Simulation summary

Task: estimate the r2SCAN+rVV10 result for single Pd adatom on freestanding single-layer h-BN with an B-centred tetravacancy (central B and its three neighbours removed) (remark: this method missed its lab check).
Answer: E_sheet + E_free atom − E_sheet+atom at the most stable site 4.39 eV, lowest-energy-site energy with respect to bulk palladium 0.05 eV and energy at the most stable site relative to an adatom on the pristine sheet -3.09 eV

Task: estimate the r2SCAN+rVV10 result for V single atom on defective free-standing 1H-MoS2 monolayer with a seven-atom vacancy (1 Mo + its 6 S neighbours) (remark: this method missed its lab check; the empty opening is metastable; a lower state that displaces an atom of the sheet isn't counted).
Answer: E_sheet + E_free atom − E_sheet+atom at the most stable site 6.24 eV, lowest-energy-site energy with respect to bulk vanadium -1.33 eV and energy at the most stable site relative to an adatom on the pristine sheet -3.80 eV

Task: estimate the rev-vdW-DF2 on r2SCAN+rVV10 geometries result for isolated Ca atom on substrate-free 1H-MoS2 single layer with a through-thickness S divacancy, one S atom missing from each face at the same lateral site (remark: the same calculation in r2SCAN+rVV10 missed its lab check).
Answer: E_sheet + E_free atom − E_sheet+atom at the most stable site 3.39 eV, E_TS (through-sheet penetration, free atom = 0) 2.40 eV, energy at the most stable site relative to an adatom on the pristine sheet -2.04 eV and energy difference between the penetration transition state and an adatom on the pristine sheet, positive if the transition state is higher 3.75 eV

Task: estimate the RPBE-D3(0) on r2SCAN+rVV10 geometries result for one O atom + pristine 1L-MoS2 (1H phase, no substrate) (remark: barely checked against measurements).
Answer: E_bind at the global-minimum site (free-atom reference, bound states positive) 3.41 eV and energy relative to ½ O2 (at its deepest site) -0.52 eV

Q: What does r2SCAN+rVV10 give for one F atom on free-standing monolayer h-BN with a divacancy (remark: barely checked against measurements)?
A: The E_bind at the global-minimum site (free-atom reference, bound states positive) is 6.79 eV, the energy relative to ½ F2 (at its deepest site) is -5.95 eV and the energy relative to an adatom on the pristine sheet (at its deepest site) is -5.16 eV.

Q: What does RPBE on rescaled r2SCAN geometries give for the Cl_Cu + N_i defect complex in Cu (space group Fm-3m) (supercell size: 108 sites) (remark: not checked against measurements)?
A: The binding energy E_b in the most energetically favorable arrangement identified (positive values indicate attraction) is 0.262 eV.

Task: estimate the HSE06+rVV10 on r2SCAN+rVV10 geometries result for one scandium atom on an unsupported 1H-WS2 monolayer with two neighbouring columns of sulfur removed (remark: the same calculation in r2SCAN+rVV10 missed its lab check).
Answer: E_sheet + E_free atom − E_sheet+atom at the most stable site 5.01 eV, E_TS (through-sheet penetration, free atom = 0) -1.89 eV, energy at the most stable site relative to an adatom on the pristine sheet -3.58 eV and energy difference between the penetration transition state and an adatom on the pristine sheet, positive if the transition state is higher -0.46 eV

Q: What does RPBE on r2SCAN+rVV10 geometries give for single W atom on free-standing graphene with a six-atom vacancy (one ring removed) whose 6 edge atoms are substituted by O (remark: the same calculation in r2SCAN+rVV10 missed its lab check)?
A: The E_sheet + E_free atom − E_sheet+atom at the most stable site is 0.50 eV, the E_TS (through-sheet penetration, free atom = 0) is 0.83 eV, the energy at the most stable site relative to an adatom on the pristine sheet is -0.45 eV and the energy difference between the penetration transition state and an adatom on the pristine sheet, positive if the transition state is higher is 0.88 eV.

Task: estimate the HSE06+rVV10 on r2SCAN+rVV10 geometries result for one Al atom on free-standing monolayer 1H-WSe2 with two Se vacancies, one in each face and as close as they can be (remark: the same calculation in r2SCAN+rVV10 missed its lab check).
Answer: E_sheet + E_free atom − E_sheet+atom at the most stable site 2.49 eV, E_TS (through-sheet penetration, free atom = 0) -0.62 eV, energy at the most stable site relative to an adatom on the pristine sheet -1.45 eV and energy difference between the penetration transition state and an adatom on the pristine sheet, positive if the transition state is higher 0.42 eV

Q: What does RPBE on r2SCAN+rVV10 geometries give for one Ni atom on a perfect, vacancy-free 1H-MoSe2 ML sheet (freestanding) (remark: the same calculation in r2SCAN+rVV10 missed its lab check)?
A: The E_sheet + E_free atom − E_sheet+atom at the most stable site is 2.26 eV and the E_TS (through-sheet penetration, free atom = 0) is -0.56 eV.

Task: estimate the rev-vdW-DF2 on r2SCAN+rVV10 geometries result for free-standing h-BN monolayer with one B vacancy and one Co adatom, at 6% biaxial tensile strain (remark: the same calculation in r2SCAN+rVV10 missed its lab check).
Answer: E_sheet + E_free atom − E_sheet+atom at the most stable site 8.99 eV and energy at the most stable site relative to an adatom on the pristine sheet -8.20 eV

Q: What does HSE06+rVV10 on r2SCAN+rVV10 geometries give for one Ti atom on suspended single-layer 1H-MoS2 containing one Mo vacancy (remark: the same calculation in r2SCAN+rVV10 missed its lab check)?
A: The E_sheet + E_free atom − E_sheet+atom at the most stable site is 13.05 eV and the energy at the most stable site relative to an adatom on the pristine sheet is -10.83 eV.

Q: What does r2SCAN+rVV10 give for single Ga atom on freestanding 1T-PtS2 monolayer with two S vacancies at nearest sites on opposite faces (remark: this method missed its lab check; the empty opening is metastable)?
A: The E_sheet + E_free atom − E_sheet+atom at the most stable site is 3.67 eV, the E_TS (through-sheet penetration, free atom = 0) is -2.39 eV, the lowest-energy-site energy with respect to bulk gallium is -0.64 eV, the saddle-point energy for Ga permeation through the sheet, relative to bulk Ga is 0.64 eV, the energy at the most stable site relative to an adatom on the pristine sheet is -1.87 eV and the energy difference between the penetration transition state and an adatom on the pristine sheet, positive if the transition state is higher is -0.59 eV.

Task: estimate the RPBE on r2SCAN+rVV10 geometries result for one Pd atom on free-standing monolayer 1T-HfSe2 with two Se vacancies, one in each face and as close as they can be (remark: the same calculation in r2SCAN+rVV10 missed its lab check; the empty opening is metastable).
Answer: E_sheet + E_free atom − E_sheet+atom at the most stable site 4.18 eV, E_TS (through-sheet penetration, free atom = 0) -3.09 eV, energy at the most stable site relative to an adatom on the pristine sheet -1.71 eV and energy difference between the penetration transition state and an adatom on the pristine sheet, positive if the transition state is higher -0.62 eV

Q: What does HSE06+rVV10 on r2SCAN+rVV10 geometries give for one gold atom on free-standing monolayer 1H-MoS2 with oxygen in place of one sulfur of the upper face (remark: the same calculation in r2SCAN+rVV10 missed its lab check)?
A: The E_sheet + E_free atom − E_sheet+atom at the most stable site is 0.80 eV, the E_TS (through-sheet penetration, free atom = 0) is 4.48 eV, the energy at the most stable site relative to an adatom on the pristine sheet is 0.00 eV and the energy difference between the penetration transition state and an adatom on the pristine sheet, positive if the transition state is higher is 5.28 eV.

Q: What does HSE06+rVV10 on r2SCAN+rVV10 geometries give for one Co atom on free-standing pristine monolayer 1H-WSe2, at 2% biaxial tension (remark: the same calculation in r2SCAN+rVV10 missed its lab check)?
A: The E_sheet + E_free atom − E_sheet+atom at the most stable site is 1.17 eV and the E_TS (through-sheet penetration, free atom = 0) is -0.08 eV.

Task: estimate the HSE06+rVV10 on r2SCAN+rVV10 geometries result for one tungsten atom on free-standing monolayer 1H-WSe2 with oxygen in place of one selenium of the upper face (remark: the same calculation in r2SCAN+rVV10 missed its lab check; a lower state that displaces an atom of the sheet isn't counted).
Answer: E_sheet + E_free atom − E_sheet+atom at the most stable site 3.34 eV and energy at the most stable site relative to an adatom on the pristine sheet -2.16 eV

Q: What does HSE06+rVV10 on r2SCAN+rVV10 geometries give for single W atom on Se-deficient freestanding monolayer InSe, one Se atom removed from the top surface (remark: the same calculation in r2SCAN+rVV10 missed its lab check)?
A: The E_sheet + E_free atom − E_sheet+atom at the most stable site is 5.82 eV and the energy at the most stable site relative to an adatom on the pristine sheet is -4.60 eV.

Task: estimate the rev-vdW-DF2 on r2SCAN+rVV10 geometries result for one Na atom on unsupported monolayer h-BN with a hole formed by removing one N and its three neighbours, its 6 rim atoms replaced with O (remark: the same calculation in r2SCAN+rVV10 missed its lab check).
Answer: E_sheet + E_free atom − E_sheet+atom at the most stable site 0.95 eV and energy at the most stable site relative to an adatom on the pristine sheet -0.80 eV

Q: What does HSE06+rVV10 on r2SCAN+rVV10 geometries give for one hafnium atom on free-standing monolayer 1H-MoS2 with a vacancy of one molybdenum and all its six sulfur neighbours (remark: the same calculation in r2SCAN+rVV10 missed its lab check; the empty opening is metastable)?
A: The E_sheet + E_free atom − E_sheet+atom at the most stable site is 8.74 eV and the energy at the most stable site relative to an adatom on the pristine sheet is -6.11 eV.

Task: estimate the rev-vdW-DF2 on r2SCAN+rVV10 geometries result for one Ir adatom on unsupported graphene with a four-atom hole (a C and its three first neighbours) whose 6 dangling bonds are each passivated by one H (remark: the same calculation in r2SCAN+rVV10 missed its lab check; a lower state that displaces an atom of the sheet isn't counted).
Answer: E_sheet + E_free atom − E_sheet+atom at the most stable site 3.51 eV and energy at the most stable site relative to an adatom on the pristine sheet -2.01 eV

Q: What does r2SCAN+rVV10 give for isolated Rh atom on free-standing monolayer 1H-MoS2 with one Nb-for-Mo substitution (remark: this method missed its lab check)?
A: The E_sheet + E_free atom − E_sheet+atom at the most stable site is 3.87 eV, the E_TS (through-sheet penetration, free atom = 0) is 0.23 eV, the lowest-energy-site energy with respect to bulk rhodium is 1.92 eV, the saddle-point energy for Rh permeation through the sheet, relative to bulk Rh is 6.02 eV, the energy at the most stable site relative to an adatom on the pristine sheet is -0.88 eV and the energy difference between the penetration transition state and an adatom on the pristine sheet, positive if the transition state is higher is 3.21 eV.

Q: What does RPBE on r2SCAN+rVV10 geometries give for single Cs adatom on a free-standing pristine 1T-HfS2 monolayer (remark: the same calculation in r2SCAN+rVV10 missed its lab check)?
A: The E_sheet + E_free atom − E_sheet+atom at the most stable site is 2.47 eV.

Q: What does r2SCAN+rVV10 give for single Cr atom on freestanding 1T-SnS2 monolayer with two S vacancies at nearest sites on opposite faces (remark: this method missed its lab check)?
A: The E_sheet + E_free atom − E_sheet+atom at the most stable site is 4.70 eV, the E_TS (through-sheet penetration, free atom = 0) is -1.87 eV, the lowest-energy-site energy with respect to bulk chromium is -0.95 eV, the saddle-point energy for Cr permeation through the sheet, relative to bulk Cr is 1.88 eV, the energy at the most stable site relative to an adatom on the pristine sheet is -1.50 eV and the energy difference between the penetration transition state and an adatom on the pristine sheet, positive if the transition state is higher is 1.33 eV.